Simulation summary

SbCl4F (space group No. 82); r2SCAN+D4; crystal density: 2.88 g cm⁻³; ΔE vs. competing phases: -1 meV per atom
CdK2GeTe4 (space group No. 121); r2SCAN+rVV10; crystal density: 4.91 g cm⁻³; ΔE vs. competing phases: -29 meV per atom; cohesive energy per atom: 2.88 eV per atom
AlPdSc2 (space group No. 225); DFT-r2SCAN; crystal density: 4.90 g cm⁻³; ΔE vs. competing phases: 63 meV per atom; electronic DOS g(EF): 0.59 per eV per atom
Ga2Sc4O (space group No. 139); DFT-PBEsol; crystal density: 4.42 g cm⁻³; ΔE vs. competing phases: 59 meV per atom; electronic DOS g(EF): 0.43 per eV per atom
Bi3Y2La3 (space group No. 193); r2SCAN+rVV10; crystal density: 7.91 g cm⁻³; cohesive energy per atom: 4.57 eV per atom; electronic DOS g(EF): 0.69 per eV per atom
PdTl2Se2 (space group No. 55); DFT-r2SCAN; crystal density: 8.54 g cm⁻³; ΔE vs. competing phases: 0 meV per atom; cohesive energy per atom: 3.11 eV per atom; electronic DOS g(EF): 0.04 per eV per atom
BaGe2 (space group Pnma); DFT-r2SCAN; crystal density: 5.10 g cm⁻³; ΔE vs. competing phases: -60 meV per atom; cohesive energy per atom: 3.90 eV per atom [measured: density = 5.14 g/cm³ (orthorhombic BaSi2 type)]
ZnMg2SeS2 (space group No. 36); DFT-r2SCAN; crystal density: 3.13 g cm⁻³; ΔE vs. competing phases: 36 meV per atom; cohesive energy per atom: 3.59 eV per atom
PtCoHf4 (space group No. 97); DFT-r2SCAN; crystal density: 14.12 g cm⁻³; ΔE vs. competing phases: 70 meV per atom; cohesive energy per atom: 6.47 eV per atom; electronic DOS g(EF): 0.75 per eV per atom
Ba3Gd2O7 (space group I4/mmm); DFT-r2SCAN; crystal density: 6.52 g cm⁻³; ΔE vs. competing phases: 100 meV per atom; cohesive energy per atom: 5.75 eV per atom; electronic DOS g(EF): 0.12 per eV per atom
ZnBa3O4 (space group No. 62); DFT-r2SCAN; crystal density: 5.82 g cm⁻³; ΔE vs. competing phases: 107 meV per atom; cohesive energy per atom: 4.79 eV per atom
wurtzite-derived orthorhombic zinc tin nitride (space group No. 33); DFT-r2SCAN; crystal density: 6.54 g cm⁻³; ΔE vs. competing phases: -71 meV per atom; cohesive energy per atom: 3.67 eV per atom
BiMnSrF (space group No. 129); DFT-r2SCAN; crystal density: 6.67 g cm⁻³; ΔE vs. competing phases: -31 meV per atom; cohesive energy per atom: 3.97 eV per atom
Bi2InTaO7 (space group Imma); DFT-r2SCAN; crystal density: 9.05 g cm⁻³; ΔE vs. competing phases: 54 meV per atom; cohesive energy per atom: 5.15 eV per atom
Cu2ZnGeSe4 (space group I-4); DFT-r2SCAN; crystal density: 5.54 g cm⁻³; ΔE vs. competing phases: 3 meV per atom; cohesive energy per atom: 3.35 eV per atom [measured: Cu2ZnGeSe4 (tetragonal): density = 5.5 g/cm³]
Cu2PSe3 (space group No. 44); DFT-r2SCAN; crystal density: 5.32 g cm⁻³; ΔE vs. competing phases: 46 meV per atom; cohesive energy per atom: 3.28 eV per atom; electronic DOS g(EF): 0.26 per eV per atom
Zr3NbCo8 (space group R3m); DFT-r2SCAN; crystal density: 8.46 g cm⁻³; ΔE vs. competing phases: 58 meV per atom; cohesive energy per atom: 5.27 eV per atom; electronic DOS g(EF): 0.78 per eV per atom
Ba3Ge2B6O16 (space group No. 2); DFT-r2SCAN; crystal density: 4.53 g cm⁻³; ΔE vs. competing phases: -14 meV per atom; cohesive energy per atom: 6.22 eV per atom
SnSr2 (space group No. 62); DFT-r2SCAN; crystal density: 4.25 g cm⁻³; ΔE vs. competing phases: -65 meV per atom; cohesive energy per atom: 3.04 eV per atom [measured: density = 4.29 g/cm³ (NiSiTi type, X-ray diffraction)]
BeGeN2 (space group Pna21); DFT-r2SCAN; crystal density: 4.96 g cm⁻³; ΔE vs. competing phases: -161 meV per atom; cohesive energy per atom: 5.08 eV per atom
AlMoGe (space group No. 43); DFT-r2SCAN; crystal density: 7.25 g cm⁻³; ΔE vs. competing phases: 9 meV per atom; cohesive energy per atom: 4.62 eV per atom; electronic DOS g(EF): 0.58 per eV per atom
V3SrO8 (space group No. 15); r2SCAN+U; crystal density: 3.64 g cm⁻³; ΔE vs. competing phases: 1 meV per atom
SrY2Se4 (space group Pnma); DFT-r2SCAN; crystal density: 4.94 g cm⁻³; ΔE vs. competing phases: -24 meV per atom; cohesive energy per atom: 5.15 eV per atom [measured: density = 5 g/cm³ (CaFe2O4 type, X-ray density)]
Cr2TeO6 (space group No. 136); DFT-r2SCAN; crystal density: 5.81 g cm⁻³; ΔE vs. competing phases: -77 meV per atom; cohesive energy per atom: 4.81 eV per atom